DFT results

diffusion of S along the Σ9 (114)[1-10] symmetric tilt grain boundary of fcc Rh by RPBE (remark: the same calculation in r2SCAN missed its lab check) -> energy of substitutional S relative to the lowest-energy S configuration there 0.00 eV, energy of substitutional S paired with an Rh-site vacancy, relative to the lowest-energy S state there 0.71 eV, relative stability of the S interstitial/interstitialcy (energy above the lowest-energy S state there) 0.03 eV
InP (indium(III) phosphide), nearest-neighbor Si_In–O_P pair, charge +2, Cs symmetry, local vibrational mode: the 3rd highest of 7 found about its light atoms by r2SCAN meta-GGA (remark: the defect has a further local mode, which wasn't calculated) -> ν_harm(¹⁸O) − ν_harm(¹⁶O) for isotopic substitution of the defect O -2.7 cm⁻¹, change in harmonic wavenumber when the defect's silicon-28 atom is replaced by silicon-30 -6.5 cm⁻¹
reaction Cu(hfac)(cod)* → Cu(CF3C(O)CC(CF3)O)(cod)* + H* on Al-terminated θ-CuAl2(001) precovered with 1.6 hfac per nm², 1.83 nm² cell, cod: 1,5-cyclooctadiene, hfac: hexafluoroacetylacetonate by optB88-vdW//rev-vdW-DF2 (remark: the same calculation in rev-vdW-DF2 missed its lab check on clean surfaces' barriers; the surface itself rearranges; the layer rearranges into a higher form than its reference, and a lower one may exist) -> apparent activation energy relative to the gas-phase reactant -0.80 eV
hydroxyl-covered β-Ga2O3(010) slab with 5.8 terminal and 5.8 bridging OH per nm² of surface, surface Ga atom (bonded to 5 O, and to O of the adsorbate; 1.8 Å below the adsorbate-free surface's top heavy atom) beside intact adsorbed MeOH, coverage 0.73 per nm² by PBEsol ΔSCF on r2SCAN+rVV10 geometries (remark: its lab check passed, but had no case like this) -> XPS chemical shift of Ga 2p3/2 from the substrate component 0.10 eV
SiHCl2 adsorbed on the Co/Si-terminated (100) surface of CoSi at an acetylacetonate precoverage of 2.6 nm⁻², 1.56 nm² cell, acac: acetylacetonate by rev-vdW-DF2 -> q_ads (Bader) -0.20 e, ΔWF on adsorption 0.36 eV, highest harmonic vibrational frequency of the adsorbate 2144 cm⁻¹
solid Cd2(C7H14NS2)4 (C7H14NS2 has SMILES CC(C)N(C(=S)[S-])C(C)C), molecular crystal, space group P21/c, 2 formula units per primitive cell by PBE0-D4//rev-vdW-DF2 (remark: the same calculation in rev-vdW-DF2 missed its lab check on differences between like compounds; melting and decomposition are ignored; this method overstates metal-organics' vapor pressures, on average over tenfold) -> log10 of the 25 °C saturation vapor pressure in Pa -9.7, log10 of the 225 °C saturation vapor pressure in Pa 1.7, log10 of the 275 °C saturation vapor pressure in Pa 3.3, log10 of the 325 °C saturation vapor pressure in Pa 4.5, temperature at which the vapour pressure of the solid reaches 1 Torr 510 K
GaN(0001), with OH on three in four of the top Ga atoms and H2O on the rest, reaction O-H* + SiH3(NiPr2) → O-SiH3* + HNiPr2 (first ligand exchange), 1.05 nm² cell by r2SCAN+rVV10 (remark: not checked against measurements; the polar slab has an unscreened field) -> adsorption energy before reaction, E(adsorbed) − E(separated) -0.57 eV, reaction energy ΔE, separated reactants → separated products, at the most favorable site found -0.75 eV
Al,P-codoped polar orthorhombic HfO2 (Pca2₁) with 3.12% Al and 3.12% P on the cation sites, stress-free, one quasi-random Hf30AlPO64 cell, uniform polarization reversal through the tetragonal structure by HSE06 on r2SCAN+rVV10 geometries (remark: a more distorted form of the stress-free polar phase is lower; the tetragonal structure is distorted) -> calculated energy band gap (at the transition state) 5.48 eV
the reaction Ru(PhEt)(chd)* → Ru(cyclo[C(CH2CH2)CHCHCHCHCH])(chd)* + H* on Ru(10-15) precovered with 1.2 PhEt per nm², 1.69 nm² cell, PhEt: ethylbenzene, chd: 1,3-cyclohexadiene by harmonic transition-state theory on RPBE//rev-vdW-DF2 (remark: may be too fast, as any rise to the separated fragments isn't counted) -> log₁₀ of the reaction probability per gas-surface collision at 300 °C, without blocking by the layer -2.2
TiN [Fm-3m], open step along [11-2] on the Ti-ended (111) surface, unreconstructed, one layer high, from the vicinal (375) surface with terraces 7.4 Å wide, second lowest-energy edge termination in PBEsol at midway chemical potentials, whose least coordinated atom is Ti with 2 neighbours, stoichiometric by GGA-PBEsol -> step relaxation energy per period (unrelaxed minus relaxed) 364 meV, additional missing neighbours per period along the step compared with the terraces (within 2.53 Å) 2, unit cell length along the step edge 5.16 Å, step height 2.43 Å
amorphous 3:1:2 indium-gallium-zinc oxide, O atom (bonded to 4 In; 2.93 Å from the defect) at an O vacancy holding one H (charge +1; as H on metal; the missing O was bonded to 3 In and 1 Ga; nearest metals Ga at 1.9 Å, In at 2.2 Å, In at 2.3 Å, In at 2.7 Å and Zn at 3.0 Å) by HSE06 on r2SCAN geometries (remark: such values missed their lab check; a learned potential made the glass) -> NQCC C_Q for ¹⁷O -2.44 MHz
Si (silicon), nearest-neighbor Ge_Si–Au_Si pair, charge 0, spin 3/2, about C3v symmetry, nucleus: Si with 4 Si at 2.34 to 2.36 Å, 3.87 Å from the atom with the most spin, mean of 6 alike by DD-PBE0 on HSE06 geometries (remark: the ground state is unsure) -> Voronoi spin population of the atom 0.040 electrons
monoclinic hafnia [#14], nearest-neighbor V_O–Ca_Hf pair, charge -1, spin 1/2, on the O site with 3 Hf at a mean 2.08 Å, about C1 symmetry, nucleus: Hf with 7 O at 2.04 to 2.25 Å, 3.38 Å from the atom with the most spin by HSE06 hybrid DFT (remark: hardly checked against measurements for such a metal; the orbital term is left out, and may be large; the isotropic part lacks core polarization) -> smallest-magnitude principal value of the ¹⁷⁷Hf hyperfine tensor 17.1 MHz, ¹⁷⁷Hf A-tensor eigenvalue of intermediate magnitude 17.8 MHz, largest-magnitude principal value of the ¹⁷⁷Hf hyperfine tensor 18.9 MHz
ordered ZnSe0.25S0.75 [#215], La_Zn defect, an ordered alloy by DD-RSH-CAM (remark: a charge may not be stable; a further charge may be stable; this method missed its lab check) -> q_min (lowest stable charge state) -1 e
unsupported (110) slab of rutile SnO2 (space group P42/mnm) containing 4 cation layers, 2×1 cell, with 1 × (O replaced by 2 Cl) on each face per 43 Å² cell by r2SCAN+rVV10 (remark: not checked against measurements) -> layer-averaged bond length for cation layer 1 (layer 1 outermost, both faces averaged) 2.106 Å, layer-averaged bond length for cation layer 2 (layer 1 outermost, both faces averaged) 2.061 Å
B-niobium(V) oxide, Cd_Nb defect by DD-RSH-CAM (remark: a further charge may be stable) -> highest stable defect charge state 2 e, q_min (lowest stable charge state) -3 e